According to LAK on r2SCAN geometries, an In atom (bonded to 5 O; 3.59 Å from the defect) at an O vacancy with one H 2.6 Å away (charge -1; as H on metal; the missing O was bonded to 3 In and 1 Zn; the metals nearest to the vacant site are In at 1.8 Å, Zn at 2.3 Å, In at 2.3 Å, In at 2.6 Å and Zn at 2.8 Å) in amorphous In-Ga-Zn-O (In:Ga:Zn = 2:1:3) (remark: such values missed their lab check, which had only other elements; a learned potential made the glass; it may ionize in a larger cell; metals trap two of the electrons, and in HSE06 such forms are almost never as stable as charge +1) has a QCC C_Q for In-115 of 220 MHz.
At the LAK on r2SCAN geometries level, an In atom (bonded to 6 O; 3.64 Å from the defect) at an O vacancy with one H 3.4 Å away (charge -1; as H on metal; the missing O was bonded to 3 In and 1 Zn; the metals nearest to the vacant site are In at 1.7 Å, Zn at 2.0 Å, Zn at 2.2 Å, Zn at 2.7 Å and Zn at 3.0 Å) in amorphous In-Zn mixed oxide with a molar In-to-Zn ratio of 1:3 (remark: such values missed their lab check, which had only other elements; a learned potential made the glass; it may ionize in a larger cell; metals trap two of the electrons, and in HSE06 such forms are almost never as stable as charge +1) shows a QCC C_Q for In-115 of 303 MHz.
At the HSE06 on r2SCAN geometries level, an In atom (bonded to 5 O; 3.93 Å from the defect) at interstitial H (charge -1; as a hydroxyl; nearest metals Ga at 2.4 Å, Ga at 2.5 Å, In at 2.6 Å, Ga at 2.8 Å and In at 3.2 Å) in amorphous In-Ga-Zn oxide (In:Ga:Zn = 2:3:1) (remark: such values missed their lab check, which had only other elements; a learned potential made the glass; the structure isn't a minimum in HSE06; metals trap two of the electrons, and in HSE06 such forms are almost never as stable as charge +1) shows a QCC C_Q for In-115 of -222 MHz.
According to LAK on r2SCAN geometries, an In atom (bonded to 6 O; 3.29 Å from the defect) at an O vacancy (charge +2; the missing O was bonded to 1 In and 2 Ga; nearest metals Ga at 1.9 Å, Ga at 2.1 Å, In at 2.1 Å, In at 3.3 Å and Ga at 3.5 Å) in amorphous In-Ga-Zn-O (In:Ga:Zn = 3:2:1) (remark: such values missed their lab check, which had only other elements; a learned potential made the glass; includes a lasting rearrangement of the glass) has a QCC C_Q for In-115 of -232 MHz.
At the r2SCAN with semicore states level, an In atom (bonded to 6 O at 2.15 to 2.41 Å) in amorphous In-Ga-Zn-O (In:Ga:Zn = 2:1:2) (undefected host, quenched structure no. 7) (remark: such values missed their lab check, which had only other elements; a learned potential made the glass; the sign means little, as η is near 1) shows a QCC C_Q for In-115 of -181 MHz.
At the LAK on r2SCAN geometries level, an In atom (bonded to 6 O; 2.60 Å from the defect) at interstitial H (charge -1; as a hydroxyl; nearest metals In at 2.6 Å, In at 2.8 Å, In at 2.8 Å, In at 2.8 Å and In at 2.8 Å) in amorphous In-Zn mixed oxide with a molar In-to-Zn ratio of 5:1 (remark: such values missed their lab check, which had only other elements; a learned potential made the glass; it may ionize in a larger cell; metals trap two of the electrons, and in HSE06 such forms are almost never as stable as charge +1; includes a lasting rearrangement of the glass; the sign means little, as η is near 1) shows a QCC C_Q for In-115 of 215 MHz.
At the HSE06 on r2SCAN geometries level, an In atom (bonded to 6 O; 3.43 Å from the defect) at interstitial H (charge -1; as a hydroxyl; nearest metals Ga at 2.5 Å, In at 2.7 Å, Ga at 2.8 Å, Ga at 3.0 Å and In at 3.1 Å) in amorphous In-Ga mixed oxide with a molar In-to-Ga ratio of 1:2 (remark: such values missed their lab check, which had only other elements; a learned potential made the glass; metals trap two of the electrons, and in HSE06 such forms are almost never as stable as charge +1) shows a QCC C_Q for In-115 of 303 MHz.
According to DFT-r2SCAN, an In atom (bonded to 4 O and 1 H; to 5 O without the defect; 1.80 Å from the defect) at an O vacancy with one H 2.1 Å away (charge -1; as H on metal; the missing O was bonded to 1 In and 3 Zn; the metals nearest to the vacant site are Zn at 1.6 Å, Zn at 1.9 Å, In at 2.0 Å, Zn at 2.7 Å and Zn at 3.3 Å) in amorphous In-Ga-Zn-O (In:Ga:Zn = 3:1:1) (remark: such values missed their lab check, which had only other elements; a learned potential made the glass; it may ionize in a larger cell; metals trap two of the electrons, and in HSE06 such forms are almost never as stable as charge +1) has a QCC C_Q for In-115 of -289 MHz and an asymmetry η_Q of the quadrupole coupling tensor of 0.12.